Calculated properties

r2SCAN ΔSCF on r2SCAN+rVV10 geometries gives a surface O atom (bonded to Ga and In, and to Al of the adsorbate; 0.1 Å below the adsorbate-free surface's top heavy atom) beside intact adsorbed AlMe3 on bare amorphous InGaZnO4 (coverage 0.86 per nm²) (remark: its lab check passed, but had no case like this; one small patch, and a learned potential made the glass; at best metastable, as a reacted form is lower) an O 1s binding energy (referenced to the vacuum level of the adsorbate-free surface, calibrated to one measured line) of 536.56 eV, an E<sub>B</sub>(O 1s) − E<sub>B</sub>(substrate O 1s) of 0.52 eV, an initial-state contribution to the substrate-referenced oxygen 1s binding-energy shift of 0.07 eV and an O 1s XPS shift due to final-state effects, measured from the substrate's own peak of 0.45 eV.
transition-state theory on rev-vdW-DF2//r2SCAN+rVV10 gives the reaction O-H* + SiMe3(NHSiMe3) → O-SiMe3* + SiMe3(NH2) (SiMe3(NHSiMe3) = hexamethyldisilazane) on a-SiO<sub>2</sub> with a surface OH coverage of 4.1 per nm² (cell footprint 1.45 nm², gas pressure set to 10 Pa) (remark: this method missed its lab check on sticking probabilities; one patch of a glass that a learned potential made; the reference surface relaxed to a lower form; the slab has a lower form) a log10(r<sub>net</sub> / s⁻¹) per site at 150 °C, competing reactions neglected of 1.7, a log10(r<sub>net</sub> / s⁻¹) per site at 250 °C, competing reactions neglected of 0.7, a log10(r<sub>net</sub> / s⁻¹) per site at 350 °C, competing reactions neglected of 0.1 and a log10(r<sub>net</sub> / s⁻¹) per site at 450 °C, competing reactions neglected of -0.4.
PBE0-D3(BJ)//ωB97X-D3(BJ) gives the pre-reaction complex of the gas-phase addition VOCl<sub>3</sub> + N<sub>2</sub>H<sub>4</sub> → V(NH<sub>2</sub>NH)(OH)Cl<sub>3</sub> (multiplicity = 1) (remark: not checked against measurements) a 298 K enthalpy referenced to the isolated reactants of -73.3 kJ mol⁻¹.
r2SCAN+rVV10 gives a Si atom (in Cl2Si; bonded to 2 Cl, and to 3 Ru of the surface) of reacted Si2Cl6 (split into ClSi (on Ru), 3 × Cl (on Ru) and Cl2Si (on Ru)) on clean Ru(0001) (surface coverage 0.99 nm⁻²) (remark: other products may be lower) a min. Si-Cl bond distance of 2.06 Å, a maximum Si–Cl bond length of 2.18 Å, a shortest Si–Ru_surf bond distance of 2.28 Å, a longest Si–Ru(surf) bond length of 2.85 Å and a z coordinate relative to the highest non-hydrogen atom of the slab without adsorbate of 2.0 Å.